Simulation summary

Task: estimate the LDA result for Cu2Si2S3O3 [Pmm2] (remark: doubtful: it includes the strain energy of another functional's geometry).
Answer: mixing energy relative to CuSiO3 and CuSiS3 in the Pmma structure 91.55 meV per atom